Crystal & Symmetry & Case & Method & Calculated lowest direct bandgap [eV] \\
\hline
ZnSiO3 & Ibam & +1% uniaxial strain along [001] & DD-r²SCANH & 7.913 \\
ordered SrTe0.5Se0.5 & P4/mmm, No. 123 & - & HSE & 1.532 \\